Simulation summary

With r2SCAN meta-GGA, we obtain for the (10-11) surface of ilmenite-type ZnSnO3 (R-3) (4.4 Å film) an ionization energy of 7.00 eV.

With GGA-PBEsol, we obtain for the (100) facet of BaInAlTe4 (P4/nbm) (slab thickness = 12.8 Å) an ionization energy of 5.39 eV.

Calculations on the (11-20) surface of Cs4RbCuSb2 (R-3m) (12.7 Å film) with HSE12 yield an ionization energy of 2.32 eV.

With GGA-PBEsol, we obtain for the (11-20) facet of CaAuP (P63/mmc) (slab thickness = 8.5 Å) an ionization energy of 4.06 eV.

Calculations on the neutral Y vacancy in a sheet of YHSe2 (calculated in a cell of 32 atoms) with GGA-PBEsol (remark: doubtful) yield an ionization energy of 4.95 eV.

Calculations on S-site Te in a sheet of InGeS3 (with 16.7% tellurium) with HISS (remark: doubtful) yield an ionization energy of 6.91 eV.

With mTASK, we obtain for the (100) facet of Mg2HfO4 (C2/m) (slab thickness = 10.6 Å) an ionization energy of 6.26 eV.

With HSE06 hybrid DFT, we obtain for a (110)-cut slab of Cd2ZnSe3 (approximately 8 Å in thickness, {21-30}-oriented with respect to the parent hexagonal axes) an ionization energy of 6.42 eV.

With HSE12, we obtain for the (10-10) facet of Cd2ZnS3 (P63mc) (slab thickness = 3.5 Å) an ionization energy of 6.52 eV.

With HSE06 hybrid DFT, we obtain for the (010) surface of InSb2Se (P-1) (20.9 Å film) an ionization energy of 5.10 eV.

Calculations on the (010) surface of InTeS (P21/c) (10.4 Å film) with HSE06 hybrid DFT yield an ionization energy of 5.85 eV.

Calculations on the (001) facet of SrPb2F6 (Immm) (slab thickness = 12.4 Å) with r2SCAN+rVV10+SOC yield an ionization energy of 6.50 eV.

With r2SCAN meta-GGA, we obtain for the (110) facet of InCu3O2 (Cmce) (slab thickness = 11.4 Å) an ionization energy of 4.47 eV.

Calculations on the (010) facet of SrScCuTe3 (P21/m) (slab thickness = 10.5 Å) with optB88-vdW yield an ionization energy of 4.55 eV.

Calculations on the (010) facet of MgLa2RhO6 (P21/c) (slab thickness = 11.2 Å) with r2SCAN meta-GGA yield an ionization energy of 5.14 eV.

With HISS+SOC, we obtain for the (100) facet of AgTeI (C2/m) (slab thickness = 10.9 Å) an ionization energy of 6.07 eV.

Calculations on Se-site Br in a sheet of SnZnSSe (with 11.1% bromine) with HSE06 hybrid DFT (remark: doubtful) yield an ionization energy of 4.34 eV.

With HSE06 hybrid DFT, we obtain for I substituting for Br in a sheet of YFBr2 (1 in 18) an ionization energy of 7.82 eV.

With HSE06 hybrid DFT, we obtain for the (100) surface of In5PAs4 (Imm2) (8.5 Å film) an ionization energy of 5.39 eV.

Calculations on the (11-20) surface of Y2ScN3 (P-3m1) (10.0 Å film) with SOGGA yield an ionization energy of 3.00 eV.

Calculations on the (110) surface of half-Heusler ScNiSb (F-43m) (8.5 Å film) with DFT-LDA yield an ionization energy of 3.84 eV.

Calculations on the (100) surface of ScSeS (P-1) (11.2 Å film) with r2SCAN+SOC (remark: doubtful: the k-mesh, or the interpolation on it, may be too coarse) yield an ionization energy of 4.80 eV.

Calculations on the (100) surface of In2Ga3P4As (Imm2) (8.0 Å film) with HSE06 hybrid DFT yield an ionization energy of 5.55 eV.

Calculations on the (010) surface of MgZn4Se4Te (Imm2) (6.1 Å film) with GGA-PBEsol yield an ionization energy of 5.25 eV.